pair of neutral Ca atoms in vacuum, lowest electronic state found, relative to the separate atoms
functional: scalar-relativistic r2SCAN
remark: not checked against measurements
potential energy of interaction with the atoms 1.1 Å apart: 64.40 eV
potential energy of interaction with the atoms 1.2 Å apart: 45.24 eV
potential energy of interaction with the atoms 1.3 Å apart: 32.04 eV
potential energy of interaction with the atoms 1.4 Å apart: 22.81 eV
potential energy of interaction with the atoms 1.5 Å apart: 16.32 eV
potential energy of interaction with the atoms 1.6 Å apart: 11.76 eV

isolated neutral Te–Ta diatomic system, lowest electronic state found, relative to the separate atoms
functional: scalar-relativistic PBE0
remark: not checked against measurements; lacks spin-orbit coupling, which matters here
potential energy of interaction with the atoms 1.1 Å apart: 191.6 eV
potential energy of interaction with the atoms 1.2 Å apart: 126.7 eV
potential energy of interaction with the atoms 1.3 Å apart: 83.97 eV
potential energy of interaction with the atoms 1.4 Å apart: 56.12 eV
potential energy of interaction with the atoms 1.5 Å apart: 36.56 eV
potential energy of interaction with the atoms 1.6 Å apart: 23.21 eV